Computed values

SrTiO3 (110)/HfSe3 (001) junction
functional: r²SCAN+rVV10 with HSE06 band edges
valence band offset (SrTiO3 relative to HfSe3): -1.78 eV
conduction band offset (SrTiO3 relative to HfSe3): 0.73 eV